- bcc elemental barium: GGA-PBEsol total EPC strength λ 0.273, electronic MFP λe (T = 300 K) 9.324 nm
- copper: r²SCAN total EPC strength λ 0.124, electronic MFP λe (T = 300 K) 40.06 nm; vs measured: electron–phonon coupling constant 0.08 (femtosecond pump-probe reflectivity)